{"formula": "tetragonal Pd₆MnTa", "sg": "P4/mmm, #123", "xc": "rVV10", "lowest optical phonon at the zone centre (negative if imaginary) [cm⁻¹]": 79.13}